Simulation summary

gaseous NbF4(NHMe) (name: tetrafluoro(methylamido)niobium) was studied in ωB97X-D3(BJ), where its widest F–Nb–N angle equals 118 degrees.